Calculated properties

r2SCAN gives K$_5$Nb(CN)$_8$ in I$\bar{4}$ a largest electrons' part of the Pockels coefficient of 0.35 pm/V.

r2SCAN predicts that NaDy(SO$_4$)$_2$·H$_2$O in P3$_1$21 has a largest electrons' part of the Pockels coefficient of 0.01 pm/V.

r2SCAN predicts that Ta$_2$W$_2$O$_{11}$ in C2 has a largest electrons' part of the Pockels coefficient of 1.63 pm/V.

r2SCAN predicts that Ba8ZrTi7O24 in I4mm has a largest electrons' part of the Pockels coefficient of 1.77 pm/V.

r2SCAN gives ordered BaSr$_{1.5}$Ca$_{0.5}$MgSi$_2$O$_8$ in P3m1 a largest electrons' part of the Pockels coefficient of 0.04 pm/V.

r2SCAN gives Ag$_4$TiS$_4$ in I$\bar{4}$2m a largest electrons' part of the Pockels coefficient of 4.67 pm/V.

r2SCAN gives silver aluminate (AgAlO$_2$) in R3m a largest electrons' part of the Pockels coefficient of 3.56 pm/V.

r2SCAN predicts that MgNbVO$_6$ in P4$_2$nm has a largest electrons' part of the Pockels coefficient of 1.96 pm/V.